Computed values

r²SCAN run on ZnBe7O8 (P3m1) finished: shear modulus = 130 GPa, Young's modulus = 323 GPa